Simulation summary

freestanding HfO2 membrane with (111) faces and 8 cation layers, derived from the polar oIII polymorph (Pca2_1), polar axis c, with 1 × (F⁻ added on the positive face and O replaced by F on the negative face) per 45 Å² cell by one-shot HSE06 on r²SCAN+rVV10 orbitals and geometries (remark: not checked against measurements; the k-mesh can miss a band edge) → IP of the P+ surface 8.38 eV, ionization potential of the negatively polarized surface 7.52 eV, depth of the conduction band minimum below the vacuum level of the positive polar face 2.64 eV, electron affinity χ of the negatively poled surface 1.79 eV, calculated energy band gap (counting any surface states) 5.7 eV